{"formula": "U2Ir2Sn", "sg": "P4/mbm", "case": "neutral Sn vacancy, 30-atom cell", "xc": "r2SCAN", "remark": "doubtful", "net spin moment of the cell [μB]": 23.43}
{"formula": "rhombohedral RuAgF₆ (ruthenium silver fluoride)", "sg": "R3̄", "case": "neutral Ag self-interstitial, cell size N_atoms = 32", "xc": "SCAN", "net spin moment of the cell [μB]": 11, "largest spin moment on one atom [μB]": 1.945}
{"formula": "HfMnO4", "sg": "P2/c", "case": "neutral O vacancy (next to 1 Hf and 2 Mn), 24-atom cell", "xc": "PBEsol", "remark": "not the ground state", "net spin moment of the cell [μB]": 14, "largest spin moment on one atom [μB]": 3.064}
{"formula": "monoclinic SiO₂", "sg": "C2/m", "case": "substitutional Ag on the Si site (site 2 of 3), site fraction 1/12", "xc": "PBEsol", "net spin moment of the cell [μB]": 1, "largest spin moment on one atom [μB]": 0.167}
{"formula": "triclinic Gd₂Ge₂O₇", "sg": "P1", "case": "substitutional Sn on the Ge site (site 4 of 4), site fraction 1/8", "xc": "r2SCAN", "net spin moment of the cell [μB]": 56, "largest spin moment on one atom [μB]": 6.943}
{"formula": "CuAlTe2", "sg": "I-42d", "case": "Co substituting for Al, 1 in 8", "xc": "WC", "net spin moment of the cell [μB]": 2.081, "largest spin moment on one atom [μB]": 1.945}
{"formula": "CuBC4N4", "sg": "P-43m", "case": "Sb substituting for C, 1 in 16", "xc": "PBEsol+U", "net spin moment of the cell [μB]": 1, "largest spin moment on one atom [μB]": 0.123}
{"formula": "Hf2NbMn8Al", "sg": "P3m1", "case": "Sc substituting for Hf (next to 3 Al, 12 Mn and 1 Nb), 1 in 6", "xc": "BEEF-vdW", "remark": "doubtful", "net spin moment of the cell [μB]": 4.553}
{"formula": "monoclinic SrTeO₄", "sg": "C2/c", "case": "neutral Sr antisite on the Te site, cell size N_atoms = 24", "xc": "AM05", "net spin moment of the cell [μB]": 4, "largest spin moment on one atom [μB]": 0.905}
{"formula": "orthorhombic InAl₆N₇ (indium aluminum nitride)", "sg": "Imm2", "case": "substitutional Mg on the Al site (site 2 of 3), doped with 16.7% magnesium", "xc": "HSE06", "remark": "doubtful", "net spin moment of the cell [μB]": 0.500, "largest spin moment on one atom [μB]": 0.210}
{"formula": "monoclinic ordered W₀.₅Mo₀.₅S₂", "sg": "Cm", "case": "substitutional Bi on the Mo site (site 1 of 2), site fraction 1/6", "xc": "r2SCAN+D3(BJ)-ATM", "remark": "doubtful", "net spin moment of the cell [μB]": 0.340, "largest spin moment on one atom [μB]": 0.111}
{"formula": "cubic LiScTl₂F₆ (lithium scandium thallium fluoride)", "sg": "Fm3̄m", "case": "neutral Tl vacancy defect, cell size N_atoms = 40", "xc": "PBEsol", "remark": "doubtful", "net spin moment of the cell [μB]": 0.119, "largest spin moment on one atom [μB]": 0.020}
{"formula": "B-Nb₂O₅", "sg": "C2/c", "case": "substitutional Zr on the Nb site, site fraction 1/8", "xc": "mBEEF", "net spin moment of the cell [μB]": 0.999, "largest spin moment on one atom [μB]": 0.641}
{"formula": "monoclinic In₂NP", "sg": "Cm", "case": "neutral In vacancy defect (site 5 of 6), cell size N_atoms = 36", "xc": "r2SCAN", "remark": "doubtful: the moment doesn't fit the electron count, so bands are partly filled on this k-mesh", "net spin moment of the cell [μB]": 2.256, "largest spin moment on one atom [μB]": 0.715}
{"formula": "YAlCO", "sg": "P63mc", "case": "neutral C vacancy, 32-atom cell", "xc": "LDA", "net spin moment of the cell [μB]": 0.096, "largest spin moment on one atom [μB]": 0.023}
{"formula": "cubic K₂FeO₆I", "sg": "Fm3̄m", "case": "neutral Fe vacancy defect, cell size N_atoms = 40", "xc": "PBEsol", "remark": "not the ground state; doubtful: the moment doesn't fit the electron count, so bands are partly filled on this k-mesh", "net spin moment of the cell [μB]": 15.41, "largest spin moment on one atom [μB]": 3.412}